Simulation summary

Compound	Space group	Method	Result
ScCuSn	#216	r2SCAN	states at Fermi level with spin-orbit coupling 0.15 per eV per atom
MgTa2Co2	#127	r2SCAN	states at Fermi level with spin-orbit coupling 0.36 per eV per atom; cohesive energy with spin-orbit coupling 5.23 eV/atom